According to DFT (PBEsol), calcium tantalum boride (CaTaB$_{4}$) [P6/mmm, hexagonal] has a formation energy per atom of -0.60 eV/atom.
According to DFT (r2SCAN), Zn(OH)F (zinc hydroxyfluoride) [Pnma, orthorhombic] has a formation energy per atom of -1.79 eV/atom.
At the DFT (r2SCAN) level, intermetallic YbSc$_{3}$ [Pm$\bar{3}$m, cubic] shows a formation energy per atom of 0.12 eV/atom.
At the DFT (r2SCAN) level, lanthanum nickel silicide (LaNi$_{4}$Si) [P$\bar{6}$m2, hexagonal] shows a formation energy per atom of -0.44 eV/atom.
According to r2SCAN+rVV10, CdTe (cadmium telluride) [P6$_{4}$22, hexagonal] has a formation energy per atom of -0.45 eV/atom. As measured, CdTe (β, F-43m) has a formation enthalpy of -100 kJ/mol.
According to DFT (r2SCAN), intermetallic Ca$_{2}$ZnGa$_{2}$ [Cmcm, orthorhombic] has a formation energy per atom of -0.48 eV/atom.
According to DFT (r2SCAN), KNO$_{2}$ (potassium nitrite) [Imm2, orthorhombic] has a formation energy per atom of -0.98 eV/atom. In experiments on KNO2 (phase not stated), the formation enthalpy is -88.5 kcal/mol (298 K).
At the DFT (r2SCAN) level, intermetallic ScMoZn$_{4}$ [F$\bar{4}$3m, cubic] shows a formation energy per atom of -0.17 eV/atom.
At the hybrid DFT (HSE06) level, AsF$_{4}$Tl [P2$_{1}$/m, monoclinic] shows a formation energy per atom of -2.08 eV/atom.
According to DFT (r2SCAN), CHf$_{3}$N$_{3}$Sc [Pm$\bar{3}$m, cubic] has a formation energy per atom of -1.84 eV/atom.
At the r2SCAN+rVV10 level, lithium copper germanide (Li$_{5}$Cu$_{2}$Ge$_{2}$) [P$\bar{3}$m1, trigonal] shows a formation energy per atom of -0.25 eV/atom.
According to DFT (PBE), CeRuP [I41md] has a formation energy per atom of -1.00 eV/atom.
According to DFT (r2SCAN), GaGeP [P3m1] has a formation energy per atom of -0.31 eV/atom.
At the DFT (r2SCAN) level, silver hafnium sulfide (Ag$_{4}$Hf$_{3}$S$_{8}$) [P4$_{3}$32, cubic] shows a formation energy per atom of -1.11 eV/atom.
At the r2SCAN+D4 level, chalcopyrite silver gallium selenide [I$\bar{4}$2d, tetragonal] shows a formation energy per atom of -0.53 eV/atom. Measurements on it find a formation enthalpy of -239.4 kJ/mol, or -0.6203 eV/atom (298 K, EMF).
At the r2SCAN+D4 level, Li$_{2}$ZrCl$_{6}$ (lithium zirconium chloride) [R$\bar{3}$, rhombohedral] shows a formation energy per atom of -2.16 eV/atom.
According to DFT (r2SCAN), titanium beryllium boride (TiBeB$_{4}$) [P6/mmm, hexagonal] has a formation energy per atom of -0.39 eV/atom.
At the DFT (r2SCAN) level, potassium lithium hafnium telluride (KLiHfTe$_{3}$) [Cmcm, orthorhombic] shows a formation energy per atom of -1.14 eV/atom.
At the DFT (r2SCAN) level, yttrium gallium germanide (YGaGe) [I4$_{1}$md, tetragonal] shows a formation energy per atom of -0.70 eV/atom.
According to DFT (r2SCAN), intermetallic Pt$_{3}$HgGa$_{2}$ [P6/mmm, hexagonal] has a formation energy per atom of -0.50 eV/atom.
According to DFT (PBEsol), KZnAs [P63/mmc] has a formation energy per atom of -0.45 eV/atom.
According to rev-vdW-DF2, As$_{2}$Te$_{3}$ (arsenic telluride) [P6$_{3}$mc, hexagonal] has a formation energy per atom of 0.00 eV/atom. In the lab, As2Te3 (monoclinic, C2/m) shows a formation enthalpy of -37.7 kJ/mol, or -0.0781 eV/atom (298.15 K).
According to DFT (PBE), intermetallic Mg$_{6}$PdAl$_{2}$ [P$\bar{6}$2m, hexagonal] has a formation energy per atom of -0.19 eV/atom.
According to DFT (r2SCAN), CaIrSn [P-62m] has a formation energy per atom of -0.60 eV/atom.